Computed values

## antiparallel bilayer of InSe in AbbA CbbC stacking, sites labeled bottom to top, uppercase for anions and lowercase for cations
r²SCAN+rVV10 results
remark: not checked against measurements
energy relative to AbbA BaaB stacking: 0.60 meV per unit cell

## antiparallel bilayer of GaSe with its upper layer shifted 7/12 of the cell's long diagonal from AbbA AccA stacking, sites lettered from the bottom, anions in capitals, AbbA BaaB is at 1/3
r²SCAN+rVV10 results
remark: not checked against measurements
energy relative to AbbA BaaB stacking: 9.58 meV per unit cell
interlayer spacing between the facing atomic planes: 3.365 Å

## antiparallel bilayer of GaSe-type AlTe on InSe in AbbA CbbC stacking, atomic planes listed from the bottom, A/B/C for anions, layers strained to share one in-plane unit cell
optB86b-vdW results
remark: not checked against measurements; sensitive to the choice of valence shells
energy relative to AbbA BaaB stacking: -5.36 meV per unit cell
interlayer spacing between the facing atomic planes: 3.182 Å

## a bilayer of GaSe-type In2SSe (Se-In-In-S from the bottom) on InSe in AbbA AccA stacking, sites lettered from the bottom, anions in capitals, strained to a common lattice
r²SCAN+rVV10 results
remark: not checked against measurements
energy relative to AbbA BaaB stacking: 81.25 meV per unit cell
interlayer spacing between the facing atomic planes: 3.864 Å
electrostatic potential step (vacuum above minus below): -174.7 mV

## antiparallel bilayer of GaS in AbbA AccA stacking, sites labeled bottom to top, uppercase for anions and lowercase for cations
r²SCAN+rVV10 results
remark: not checked against measurements
energy relative to AbbA BaaB stacking: 63.35 meV per unit cell
interlayer spacing between the facing atomic planes: 3.814 Å